Compound; Space group; Theory; Result
Ti4GaAs; P4/mcc; DFT (r2SCAN); "electrons per atom (filled shells, As 4s) 1.5; band centre from the Fermi level (filled shells, As 4s) -12.30 eV; electrons per atom (filled shells, As 4p) 3.7; band centre from the Fermi level (filled shells, As 4p) -4.60 eV"
Zn2Ag8Sc; C2/m, #12; DFT (r2SCAN); "electrons per atom (filled shells, Sc 3d) 1.9; band centre from the Fermi level (filled shells, Sc 3d) -2.26 eV; electrons per atom (filled shells, Ag 4d) 9.8; band centre from the Fermi level (filled shells, Ag 4d) -5.20 eV; electrons per atom (filled shells, Zn 3d) 10; band centre from the Fermi level (filled shells, Zn 3d) -7.78 eV"
Ni9La2Sb; Cmmm, #65; DFT (r2SCAN); "electrons per atom (filled shells, La 5d) 2.5; band centre from the Fermi level (filled shells, La 5d) -2.85 eV; electrons per atom (filled shells, La 4f) 0.3; band centre from the Fermi level (filled shells, La 4f) -1.83 eV; electrons per atom (filled shells, Ni 3d) 8.9; band centre from the Fermi level (filled shells, Ni 3d) -1.79 eV"
Er3PrS6; P21/m, #11; DFT (r2SCAN); "electrons per atom (filled shells, Pr 5d) 1.8; electrons per atom (filled shells, Er 5d) 1.8; electrons per atom (filled shells, S 3p) 4.7; band centre from the valence band top (filled shells, S 3p) -2.21 eV"
LiCrPO5H; P-1, #2; r2SCAN+U; "electrons per atom (filled shells, O 2p) 5.1; band centre from the valence band top (filled shells, O 2p) -3.80 eV"
CoTi10Sb5; I422, #97; DFT (r2SCAN); "electrons per atom (filled shells, Ti 3d) 3.0; band centre from the Fermi level (filled shells, Ti 3d) -1.44 eV; electrons per atom (filled shells, Co 3d) 7.8; band centre from the Fermi level (filled shells, Co 3d) -2.26 eV; electrons per atom (filled shells, Sb 5s) 1.5; band centre from the Fermi level (filled shells, Sb 5s) -10.49 eV"
AuPtRhTi; I-4m2, #119; DFT (r2SCAN); "electrons per atom (filled shells, Au 5d) 9.6; band centre from the Fermi level (filled shells, Au 5d) -5.04 eV"
HgPbRbBr5; C2/c, #15; r2SCAN+rVV10; "electrons per atom (filled shells, Rb 4p) 6.0; band centre from the valence band top (filled shells, Rb 4p) -9.68 eV; electrons per atom (filled shells, Pb 6s) 2.0; band centre from the valence band top (filled shells, Pb 6s) -6.41 eV; electrons per atom (filled shells, Pb 6p) 1.4; electrons per atom (filled shells, Hg 5d) 10"
RaCuFeCmO5; P4mm, #99; r2SCAN+U; "electrons per atom (filled shells, Cm 5f) 7.1; band centre from the valence band top (filled shells, Cm 5f) -1.33 eV; electrons per atom (filled shells, O 2p) 5.1; band centre from the valence band top (filled shells, O 2p) -3.11 eV"
NpAuN; P4/nmm, #129; DFT (r2SCAN); "electrons per atom (filled shells, N 2p) 3.6; band centre from the Fermi level (filled shells, N 2p) -3.58 eV"
SnTiSe3; Pnma, #62; r2SCAN+rVV10; "electrons per atom (filled shells, Ti 3d) 2.6; band centre from the valence band top (filled shells, Ti 3d) -2.92 eV; electrons per atom (filled shells, Sn 5s) 1.8; band centre from the valence band top (filled shells, Sn 5s) -5.85 eV; electrons per atom (filled shells, Sn 5p) 1.8; electrons per atom (filled shells, Se 4p) 4.5"
RhCa4; Pm-3m, #221; DFT (r2SCAN); "electrons per atom (filled shells, Rh 4d) 9.2; band centre from the Fermi level (filled shells, Rh 4d) -1.84 eV"
FeBiSbO6; P312, #149; r2SCAN+U; "electrons per atom (filled shells, Sb 5s) 0.7; band centre from the Fermi level (filled shells, Sb 5s) -8.22 eV; electrons per atom (filled shells, Sb 5p) 1.0; band centre from the Fermi level (filled shells, Sb 5p) -4.97 eV; electrons per atom (filled shells, O 2p) 5.0; band centre from the Fermi level (filled shells, O 2p) -3.01 eV"
Ga3ZnBa2; Fmmm, #69; DFT (r2SCAN); "electrons per atom (filled shells, Ba 5p) 6.0; band centre from the Fermi level (filled shells, Ba 5p) -13.74 eV; electrons per atom (filled shells, Zn 3d) 10; band centre from the Fermi level (filled shells, Zn 3d) -7.18 eV; electrons per atom (filled shells, Ga 4s) 1.3; band centre from the Fermi level (filled shells, Ga 4s) -6.05 eV"
CoEr6Te2; Amm2, #38; r2SCAN+rVV10; "electrons per atom (filled shells, Er 5d) 2.2; band centre from the Fermi level (filled shells, Er 5d) -1.80 eV; electrons per atom (filled shells, Co 3d) 7.9; band centre from the Fermi level (filled shells, Co 3d) -1.83 eV; electrons per atom (filled shells, Te 5s) 1.6; band centre from the Fermi level (filled shells, Te 5s) -12.68 eV"
Fe(BF4)F; C2/c; r2SCAN+U; "electrons per atom (filled shells, Fe 3d) 6.1; band centre from the valence band top (filled shells, Fe 3d) -3.04 eV; electrons per atom (filled shells, B 2p) 0.8; band centre from the valence band top (filled shells, B 2p) -8.21 eV; electrons per atom (filled shells, F 2p) 5.6; band centre from the valence band top (filled shells, F 2p) -5.66 eV"
AlCuPd2; P4/mmm, #123; DFT (r2SCAN); "electrons per atom (filled shells, Pd 4d) 9.4; band centre from the Fermi level (filled shells, Pd 4d) -3.71 eV; electrons per atom (filled shells, Cu 3d) 9.8; band centre from the Fermi level (filled shells, Cu 3d) -2.48 eV; electrons per atom (filled shells, Al 3p) 2.2; band centre from the Fermi level (filled shells, Al 3p) -4.32 eV"
In2IrCe; Cmcm, #63; DFT (r2SCAN); "electrons per atom (filled shells, In 5s) 1.1; band centre from the Fermi level (filled shells, In 5s) -6.18 eV; electrons per atom (filled shells, In 5p) 2.0; band centre from the Fermi level (filled shells, In 5p) -3.07 eV"
Sn2In8Au; C2/m, #12; DFT (r2SCAN); "electrons per atom (filled shells, Au 5d) 9.6; band centre from the Fermi level (filled shells, Au 5d) -4.95 eV; electrons per atom (filled shells, In 5s) 1.3; band centre from the Fermi level (filled shells, In 5s) -4.71 eV; electrons per atom (filled shells, In 5p) 1.7; band centre from the Fermi level (filled shells, In 5p) -3.64 eV"
BaSrAuZn; F-43m; DFT (r2SCAN); "electrons per atom (filled shells, Ba 5p) 6.0; band centre from the Fermi level (filled shells, Ba 5p) -13.91 eV; electrons per atom (filled shells, Au 5d) 9.9; band centre from the Fermi level (filled shells, Au 5d) -4.33 eV; electrons per atom (filled shells, Zn 3d) 10; band centre from the Fermi level (filled shells, Zn 3d) -7.42 eV"
PdLa3O6; R-3, #148; DFT (r2SCAN); "electrons per atom (filled shells, La 5d) 1.2; band centre from the valence band top (filled shells, La 5d) -2.89 eV; electrons per atom (filled shells, La 4f) 0.2; band centre from the valence band top (filled shells, La 4f) -1.97 eV; electrons per atom (filled shells, Pd 4d) 8.2; band centre from the valence band top (filled shells, Pd 4d) -3.24 eV"
Ga2Sc4S; C2/m, #12; DFT (r2SCAN); "electrons per atom (filled shells, S 3p) 4.6; band centre from the Fermi level (filled shells, S 3p) -5.35 eV"
Ga2Mo3TaC2; P3m1, #156; DFT (r2SCAN); "electrons per atom (filled shells, Ga 4p) 2.1; band centre from the Fermi level (filled shells, Ga 4p) -3.64 eV; electrons per atom (filled shells, C 2p) 3.1; band centre from the Fermi level (filled shells, C 2p) -5.73 eV"
CsMnS3C3N3; P21/c, #14; DFT (r2SCAN); "electrons per atom (filled shells, N 2p) 3.8; band centre from the valence band top (filled shells, N 2p) -4.47 eV; electrons per atom (filled shells, S 3p) 4.3; band centre from the valence band top (filled shells, S 3p) -3.06 eV"